Computed values

formula  system  theory  remark  log10 of the W(110)/SiO2 uptake rate ratio at 150 °C  log10 of the W(110)/SiO2 uptake rate ratio at 250 °C  log10 of the W(110)/SiO2 uptake rate ratio at 350 °C
bare W(110) versus amorphous SiO2 with 4.1 OH per nm²  initial uptake of (cyclopentadienyl)tris(dimethylamido)hafnium after the inhibitor benzaldehyde (100 Pa; a full layer wherever it stays), precursor at 10 Pa  transition-state theory on r2SCAN+rVV10 (no better than guessing on published processes)  this method missed its lab check on sticking probabilities; first steps on ideal surfaces, not a film's selectivity; one patch of a glass that a learned potential made; the slab has a lower form; this approach missed its lab check on selectivity; uptake on W(110) is rough  -8.9  -9.3  -9.6